First-principles data

Compound; System; Functional; Remark; Energy relative to the N adatom [eV]
TiSi2(131) (C54 structure) with mixed Si/Ti termination and subsurface interstitial N; axes a < b < c, the most weakly bound atom of an adsorbed layer of 9.5 N atoms/nm² (7 per cell), with the others left on the surface, most stable site up to 2.15 Å deep; BEEF-vdW on rescaled rev-vdW-DF2 geometries; "the same calculation in rev-vdW-DF2 missed its lab check on pure metals; the layer reconstructs the surface, and other reconstructions may be lower"; -0.25